HfO7Y2Zr (#8) was studied in PBE, where its average Zr-site bond length (5 nearest neighbors) equals 2.056 Å.